DFT results

## ScPd$_2$Ga$_4$ [R-3m, no. 166], -1% strain applied along the [11-20] axis
vdW-DF-C09 results
calculated band gap: 0.0 eV

## SrCaCuO$_2$F$_2$ [Cmcm, no. 63], at the lattice parameters of SrPbCuO$_2$F$_2$
r²SCAN results
calculated band gap: 0.0 eV

## NiMoF6 [R-3]
M06-SX results
calculated band gap: 2.9 eV

## TiNbSn2As2 [P4mm], +1.5% biaxial strain in the (001) plane
BEEF-vdW results
calculated band gap: 0.0 eV

## ThSnS3 [P21/m]
HSE06 results
calculated band gap: 1.6 eV

## CaSn$_2$S$_3$ [P-3m1, no. 164]
B3LYP results
calculated band gap: 1.6 eV

## LuTaO4 [Cmc21], on the lattice of LaTaO4
HSE06 results
calculated band gap: 4.9 eV

## YRuPO [P4/nmm], -1% biaxial strain in the (001) plane
HISS results
calculated band gap: 0.0 eV

## MnGaAl$_3$ [Imma, no. 74], NM calculation
PBEsol results
calculated band gap: 0.0 eV

## Lu2Cu2SrPbS6 [Amm2], +1.5% uniaxial strain along [100]
HISS results
calculated band gap: 2.9 eV

## CdMgS$_2$ [I-42d, no. 122]
LDA results
calculated band gap: 1.9 eV

## Pb4CdS3Se2 [I4/mmm], +1.2% uniaxial strain along [001]
GW (G0W0@r²SCAN) results
calculated band gap: 0.9 eV